First-principles data

At the r2SCAN meta-GGA level, Co2PrB2 [I4/mmm] shows an absorption of a small sphere in water (400 to 700 nm) of 20 μm²/μm³ and an absorption of a small sphere in water (700 to 1350 nm) of 5.7 μm²/μm³.